formula, symmetry, case, functional, remark, N(E) within ~0.4 eV of EF [states/eV per atom]
SnPdAg2, "P-6m2, #187", "substitutional Li impurity at the Pd site, 1 out of 9", vdW-DF2, doubtful, 0.463